## LiSi3BO8 (No. 2)
r2SCAN meta-GGA results
D_calc: 2.81 g/cm3
decomposition energy (negative if stable): 22 meV per atom
cohesive energy: 6.26 eV/atom

## YS2 (No. 14)
GW (G0W0@r²SCAN) results
calculated VBM–CBM gap: 3.69 eV